## 3C-GaP, Ga-site Mg complexed with the P vacancy, charge -3, spin 1/2, about Cs symmetry, nucleus: P with 4 Ga at 2.35 to 2.51 Å, 2.51 Å from the atom with the most spin, mean of 2 alike
hybrid DFT (HSE06) results
remark: the isotropic part lacks core polarization
A_iso(³¹P): 252 MHz
³¹P anisotropic hyperfine coupling constant b (A∥ = a + 2b): 22.2 MHz